Calculated properties

Calculations on a neutral Mo vacancy (VMo) in molybdenum phosphide (P63/mmc) (under +1% of biaxial strain in the (0001) plane, 36-atom cell, P-rich) with PET-OMAD-S (machine-learned potential) yield a ΔEf of 0.3 eV.

Calculations on a neutral Zn-on-As antisite defect (ZnAs) in CsZnAs (P63/mmc) (24-atom cell, from the pure elements) with BLYP (remark: doubtful) yield a ΔEf of 2.3 eV.

Calculations on a neutral Cr vacancy (VCr) (site 2 of 2) in Cr4InAlC2 (P-6m2) (32-atom cell, from the pure elements) with r2SCAN (remark: doubtful: the cells may be in different spin or electronic states, so their differences needn't come from the stated change) yield a ΔEf of -0.8 eV.

With rev-vdW-DF2, we obtain for a neutral Se vacancy (site 2 of 6) in Ga2Al2TeSe3 (P3m1) (48-atom cell, from the pure elements) a ΔEf of 2.9 eV.

With r2SCAN, we obtain for a neutral Mg-on-Li antisite defect (MgLi) (next to 4 Li and 4 Si) in Li2MgSi (F-43m) (64-atom cell, from the pure elements) (remark: doubtful) a ΔEf of 0.7 eV.

With LDA, we obtain for a neutral Zn vacancy (VZn) (site 2 of 2) in Ti12AgZn3 (P4/mmm) (32-atom cell, from the pure elements) (remark: doubtful: it includes the strain energy of another functional's geometry) a ΔEf of 3.5 eV.

With PBEsol, we obtain for a neutral Li interstitial in LiAg3I4 (I-42m) (32-atom cell, from the pure elements) a ΔEf of 0.4 eV.

With PBEsol, we obtain for a neutral F interstitial in Sr3CaF8 (I4/mmm) (48-atom cell, from the pure elements) a ΔEf of 0.6 eV.

Calculations on a neutral Ge-on-Sr antisite in Sr2MnGe2O7 (P-421m) (48-atom cell, from the pure elements) with AM05 (remark: doubtful: it includes the strain energy of another functional's geometry) yield a ΔEf of 5.4 eV.

Calculations on a neutral Ru vacancy (VRu) in LaRuIn5 (P4/mmm) (28-atom cell, from the pure elements) with r2SCAN yield a ΔEf of 0.8 eV.

Calculations on a neutral Pd vacancy (VPd) (site 1 of 3) in PtPd3Ni4Si8 (Pm) (32-atom cell, from the pure elements) with HSE06 (remark: doubtful: it includes the strain energy of another functional's geometry) yield a ΔEf of 2.8 eV.

Calculations on a neutral Y vacancy (VY) (site 1 of 3) in MgY3Ag4 (P4/mmm) (32-atom cell, from the pure elements) with BEEF-vdW (remark: doubtful: it includes the strain energy of another functional's geometry) yield a ΔEf of 1.4 eV.

With HSE06, we obtain for a neutral N vacancy (VN) in Zr8ZnN4 (P-1) (26-atom cell, from the pure elements) (remark: doubtful: it includes the strain energy of another functional's geometry) a ΔEf of 4.1 eV.

Calculations on a neutral Sb vacancy (VSb) (next to 1 Al, 1 Ga and 2 In) in In3GaAl2Sb6 (P2) (24-atom cell, from the pure elements) with r2SCAN yield a ΔEf of 2.7 eV.

Calculations on a neutral Sn vacancy (VSn) (next to 2 Cu and 6 Ni) in AgCuNiSn (R-3m) (32-atom cell, from the pure elements) with HSE06 (remark: doubtful: it includes the strain energy of another functional's geometry) yield a ΔEf of 1.5 eV.

Calculations on a neutral Zn vacancy (VZn) in zinc oxide (Pbca) (32-atom cell, Zn-rich) with rVV10 (remark: doubtful: it includes the strain energy of another functional's geometry) yield a ΔEf of 5.3 eV.